Simulation summary

Formula; Space group; System; Theory; ⁴⁷Ti isotropic hyperfine coupling constant [MHz]; Axial component of the ⁴⁷Ti hyperfine tensor, (A∥ − a_iso)/2 [MHz]; Nuclear quadrupole coupling constant CQ of ⁴⁷Ti [MHz]; η; Spin density integrated over the atom's Voronoi cell [electrons]; s-projected spin magnetization within the atom's PAW sphere [electrons]
rutile TiO2; P42/mnm; Ga on Ti's site, charge +1, spin 1, about Cs symmetry, nucleus: Ti with 6 O at 1.83 to 2.13 Å, 2.12 Å from the atom with the most spin; HSE; 3.24; -0.07; 17.4; 0.67; -0.036; -0.002